{"formula": "In2Sb2Te3Se3", "sg": "Pm", "xc": "HISS", "mean electron effective mass [m_e]": 0.18}
{"formula": "AgLi3Cl4", "sg": "I-42m", "xc": "LMBJ", "mean electron effective mass [m_e]": 0.64}
{"formula": "Al2In2PSb3", "sg": "Pmm2", "xc": "DFT (r2SCAN)", "remark": "doubtful: two programs disagree under PBEsol", "mean electron effective mass [m_e]": 0.15}
{"formula": "Ta2GaAlO8", "sg": "Cm", "xc": "r²SCAN+D3(BJ)", "remark": "doubtful", "mean electron effective mass [m_e]": 1.37}
{"formula": "Ba3In2As4", "sg": "C2/c", "xc": "DFT (r2SCAN)", "mean electron effective mass [m_e]": 0.18}
{"formula": "ZnBeTe2", "sg": "Pmn21", "xc": "vdW-DF2", "mean electron effective mass [m_e]": 0.13}
{"formula": "ZrSc2CaO6", "sg": "R-3", "xc": "HISS", "remark": "doubtful", "mean electron effective mass [m_e]": 1.31}
{"formula": "YSeF (yttrium fluoroselenide)", "sg": "P4/nmm", "xc": "DFT (PBEsol)", "mean electron effective mass [m_e]": 0.66}
{"formula": "SrCa5Se6", "sg": "C2/m", "xc": "DFT (PBEsol)", "remark": "doubtful", "mean electron effective mass [m_e]": 0.37}
{"formula": "BiNaSeTe", "sg": "R3m", "xc": "mBEEF", "mean electron effective mass [m_e]": 0.18}
{"formula": "BiBa2Li2As", "sg": "P-6m2", "xc": "PBEsol+D3(BJ)", "mean electron effective mass [m_e]": 0.29}
{"formula": "K2Na2HgAs2", "sg": "R-3m", "xc": "DFT (r2SCAN)", "mean electron effective mass [m_e]": 0.26}